Compound	Symmetry	Theory	Remark	Bulk modulus B_0 [GPa]	expt.
cubic TiCu3	Pm-3m	DFT-LDA	doubtful	163	-
cubic CaGa2O4	Fd-3m	GFN1-xTB (tight binding)	-	113	-
Cd3Zn2S4Te	Imm2	Stillinger-Weber (force field)	-	72	-
cubic Ru2CuAl	Fm-3m	GGA-PBEsol	-	230	-
cubic Ba2ZrMnO6	Fm-3m	PET-OMat-S (machine-learned potential)	not the ground state	146	-
hexagonal Mn5Ni	P-62m	GGA-PBEsol	-	303	-
tetragonal BeZnTe2	I-42d	HISS	-	57	-
orthorhombic WGeSi	Fdd2	PET-OMAD-S (machine-learned potential)	-	201	-
tetragonal NaBaSeF	P4/nmm	GGA-PBEsol	-	40	-
trigonal BaSr2TiSn2O9	P3m1	SevenNet-l3i5 (machine-learned potential)	-	149	-
tetragonal EuAg2Zn2	I4/mmm	GGA-PBEsol	-	68	-
tetragonal Li2MgHgBi2	P-4m2	SOGGA	-	36	-
tetragonal InAl2NAs2	I-4m2	GGA-PBEsol	-	85	-
rhombohedral Ir2Ag3	R-3m	GGA-PBEsol	-	207	-
rhombohedral W3Fe	R-3m	EAM (force field)	-	255	-
orthorhombic ordered Sc0.5In0.5N	Pmmm	r²SCAN	-	199	-
trigonal LaCaCu2Ga2	P-3m1	GGA-PBEsol	-	60	-
tetragonal GaN	P4_2/mnm	PET-OMAD-S (machine-learned potential)	-	169	GaN (hexagonal, P63mc): bulk modulus = 188 GPa
InZnRhO4	Imma	MACE-MPA-0 (machine-learned potential)	-	147	-
orthorhombic Mg3Hf3Cu3ZnIn2	Imm2	PET-MAD-S 1.6 (machine-learned potential)	-	91	-
ScIn2Ga2N5	Imm2	PET-MAD-S 1.6+D3(BJ) (machine-learned potential)	-	158	-
HfZrNi4Cu6	Immm	GGA-PBEsol	-	179	-
cubic K2PdH6	Fm-3m	MACE-MPA-0 (machine-learned potential)	-	22	-
rhombohedral Sc2SeP	R-3m	MACE-MPA-0 (machine-learned potential)	-	80	-